With r2SCAN+rVV10, we obtain for amorphous In54Ga37Hf9 oxide (remark: a learned potential made the glass) an isochoric specific heat capacity from harmonic phonons at 500 K of 0.445 J/(g K) and an isochoric specific heat capacity from harmonic phonons at 600 K of 0.459 J/(g K).
Calculations on melt-quenched amorphous SiHfLaOxNy (Si:Hf:La = 35:34:31, O:N = 71:29) with r2SCAN+rVV10 (remark: a learned potential made the glass) yield an isochoric specific heat capacity from harmonic phonons at 500 K of 0.405 J/(g K) and an isochoric specific heat capacity from harmonic phonons at 600 K of 0.422 J/(g K).
Calculations on a-Zr0.62B0.38 with r²SCAN (remark: a learned potential made the glass) yield an isochoric specific heat capacity from harmonic phonons at 100 K of 0.187 J/(g K), an isochoric specific heat capacity from harmonic phonons at 150 K of 0.250 J/(g K), an isochoric specific heat capacity from harmonic phonons at 200 K of 0.292 J/(g K), an isochoric specific heat capacity from harmonic phonons at 250 K of 0.321 J/(g K), an isochoric specific heat capacity from harmonic phonons at 300 K of 0.341 J/(g K) and an isochoric specific heat capacity from harmonic phonons at 400 K of 0.366 J/(g K).
Calculations on amorphous Si37Al35La28 oxide with r2SCAN+rVV10 (remark: a learned potential made the glass) yield an isochoric specific heat capacity from harmonic phonons at 100 K of 0.207 J/(g K), an isochoric specific heat capacity from harmonic phonons at 150 K of 0.313 J/(g K), an isochoric specific heat capacity from harmonic phonons at 200 K of 0.399 J/(g K), an isochoric specific heat capacity from harmonic phonons at 250 K of 0.469 J/(g K), an isochoric specific heat capacity from harmonic phonons at 300 K of 0.524 J/(g K) and an isochoric specific heat capacity from harmonic phonons at 400 K of 0.603 J/(g K).
Calculations on melt-quenched amorphous Ta0.6Ba0.4O1.9 with r2SCAN+rVV10 (remark: a learned potential made the glass) yield an isochoric specific heat capacity from harmonic phonons at 100 K of 0.147 J/(g K), an isochoric specific heat capacity from harmonic phonons at 150 K of 0.199 J/(g K), an isochoric specific heat capacity from harmonic phonons at 200 K of 0.238 J/(g K), an isochoric specific heat capacity from harmonic phonons at 250 K of 0.267 J/(g K), an isochoric specific heat capacity from harmonic phonons at 300 K of 0.289 J/(g K) and an isochoric specific heat capacity from harmonic phonons at 400 K of 0.317 J/(g K).
With r2SCAN+rVV10, we obtain for melt-quenched amorphous La0.61Al0.29Ba0.1O1.45 (remark: a learned potential made the glass) an isochoric specific heat capacity from harmonic phonons at 500 K of 0.429 J/(g K) and an isochoric specific heat capacity from harmonic phonons at 600 K of 0.441 J/(g K).
Calculations on melt-quenched amorphous Al0.62Hf0.24Sc0.14O1.62 with r2SCAN+rVV10 (remark: a learned potential made the glass) yield an isochoric specific heat capacity from harmonic phonons at 100 K of 0.164 J/(g K), an isochoric specific heat capacity from harmonic phonons at 150 K of 0.270 J/(g K), an isochoric specific heat capacity from harmonic phonons at 200 K of 0.361 J/(g K), an isochoric specific heat capacity from harmonic phonons at 250 K of 0.434 J/(g K), an isochoric specific heat capacity from harmonic phonons at 300 K of 0.490 J/(g K) and an isochoric specific heat capacity from harmonic phonons at 400 K of 0.565 J/(g K).
Calculations on a-Co0.54Fe0.2B0.26 with r²SCAN (remark: a learned potential made the glass) yield an isochoric specific heat capacity from harmonic phonons at 500 K of 0.508 J/(g K) and an isochoric specific heat capacity from harmonic phonons at 600 K of 0.518 J/(g K).
Calculations on melt-quenched amorphous Si0.55K0.3P0.15O1.625 with r2SCAN+rVV10 (remark: a learned potential made the glass) yield an isochoric specific heat capacity from harmonic phonons at 500 K of 0.916 J/(g K) and an isochoric specific heat capacity from harmonic phonons at 600 K of 0.968 J/(g K).
With r2SCAN+rVV10, we obtain for melt-quenched amorphous Ta0.59Al0.41O2.09 (remark: a learned potential made the glass) an isochoric specific heat capacity from harmonic phonons at 500 K of 0.439 J/(g K) and an isochoric specific heat capacity from harmonic phonons at 600 K of 0.458 J/(g K).
Calculations on melt-quenched amorphous Si–C–H (38 at.% Si, 38 at.% C and 24 at.% H, density 1.773 g/cm³) with r2SCAN+rVV10 (remark: a learned potential made the glass) yield an isochoric specific heat capacity from harmonic phonons at 100 K of 0.195 J/(g K), an isochoric specific heat capacity from harmonic phonons at 150 K of 0.371 J/(g K), an isochoric specific heat capacity from harmonic phonons at 200 K of 0.544 J/(g K), an isochoric specific heat capacity from harmonic phonons at 250 K of 0.701 J/(g K), an isochoric specific heat capacity from harmonic phonons at 300 K of 0.834 J/(g K) and an isochoric specific heat capacity from harmonic phonons at 400 K of 1.03 J/(g K).
With r²SCAN, we obtain for amorphous Fe59Co21Zr13Ga7 (remark: a learned potential made the glass) an isochoric specific heat capacity from harmonic phonons at 100 K of 0.232 J/(g K), an isochoric specific heat capacity from harmonic phonons at 150 K of 0.306 J/(g K), an isochoric specific heat capacity from harmonic phonons at 200 K of 0.342 J/(g K), an isochoric specific heat capacity from harmonic phonons at 250 K of 0.362 J/(g K), an isochoric specific heat capacity from harmonic phonons at 300 K of 0.373 J/(g K) and an isochoric specific heat capacity from harmonic phonons at 400 K of 0.385 J/(g K).